Simulation summary

Within r²SCAN, a neutral nitrogen vacancy in Ba2GeN in Pnma (N-rich regime) is found to have a ΔE_f of 0.8 eV. A neutral N vacancy in AlZr4N3 in P63/mmc (N-rich) was studied in r²SCAN, where its ΔE_f equals 3.7 eV. A neutral tin vacancy in K2S3Sn2 in I213 (Sn-rich regime) was studied in r2SCAN+rVV10, where its ΔE_f equals 1.8 eV. A neutral Hf vacancy in HfAsSe in Immm (Hf-rich) was studied in r2SCAN+rVV10, where its ΔE_f equals 6.1 eV. Within r²SCAN, a neutral oxygen vacancy in O8SnTi3 in Immm (O-rich regime) is found to have a ΔE_f of 3.9 eV. Within r²SCAN, a neutral oxygen vacancy in Bi6FeNb3O18 in P1 (O-rich regime) is found to have a ΔE_f of 3.6 eV. A neutral silver vacancy in AgMgTb in P-62m (Ag-rich regime) was studied in r²SCAN, where its ΔE_f equals 1.2 eV. Within r²SCAN, a neutral N vacancy in Lu3InN2 in P63/mmc (N-rich) is found to have a ΔE_f of 5.0 eV. A neutral gallium vacancy in ordered In1.5Ga0.5O3 in R-3 (Ga-rich regime) was studied in r²SCAN, where its ΔE_f equals 9.8 eV. Within r²SCAN, a neutral platinum vacancy in IrPt2 in P-3m1 (Pt-rich regime) is found to have a ΔE_f of 0.7 eV. Within HSE06, a neutral oxygen vacancy in GeO4PbSr in P212121 (O-rich regime) is found to have a ΔE_f of 3.7 eV. A neutral titanium vacancy in ilmenite-type magnesium metatitanate (Ti-rich regime) was studied in r²SCAN, where its ΔE_f equals 14.1 eV. Within r2SCAN+rVV10, a neutral antimony vacancy in SbScSe3 in Pnma (Sb-rich regime) is found to have a ΔE_f of 2.5 eV. Within r²SCAN, a neutral oxygen vacancy in AsNbO5 in P4/n (O-rich regime) is found to have a ΔE_f of 2.5 eV. Within r²SCAN, a neutral oxygen vacancy in HgHo2O4 in C2/m (O-rich regime) is found to have a ΔE_f of 2.5 eV. Within r²SCAN, a neutral Zn vacancy in K2Zn5As4 in Cmcm (Zn-rich) is found to have a ΔE_f of 1.2 eV. Within r²SCAN, a neutral zinc vacancy in MgTe3Zn2 in Cc (Zn-rich regime) is found to have a ΔE_f of 3.0 eV. A neutral platinum vacancy in Ca2Pt2Zn in Immm (Pt-rich regime) was studied in r²SCAN, where its ΔE_f equals 2.5 eV. A neutral O vacancy in La2Sn2O7 in Fd-3m (O-rich) was studied in r²SCAN, where its ΔE_f equals 4.8 eV. A neutral selenium vacancy in chalcopyrite silver aluminium selenide (Se-rich regime) was studied in HSE06, where its ΔE_f equals 3.2 eV. Within r2SCAN+rVV10, a neutral titanium vacancy in O8Pb2Ti3 in C2/m (Ti-rich regime) is found to have a ΔE_f of 11.6 eV. Within r²SCAN, a neutral O vacancy in Li2IrO3 in P-1 (O-rich) is found to have a ΔE_f of 3.0 eV. A neutral iron vacancy in CdFeMnPd5 in P4/mmm (Fe-rich regime) was studied in r²SCAN, where its ΔE_f equals 1.6 eV. Within r²SCAN, a neutral nickel vacancy in Fe3Ni4 in I4/mmm (Ni-rich regime) is found to have a ΔE_f of 0.9 eV. Within r²SCAN, a neutral aluminum vacancy in Ag3Al5Ba in Cmcm (Al-rich regime) is found to have a ΔE_f of 0.8 eV. A neutral Cu vacancy in chalcopyrite CuAlSe2 in I-42d (Cu-rich) was studied in r²SCAN, where its ΔE_f equals 0.2 eV. A neutral O vacancy in MgCd4O5 in I-4 (O-rich) was studied in r²SCAN, where its ΔE_f equals 2.5 eV.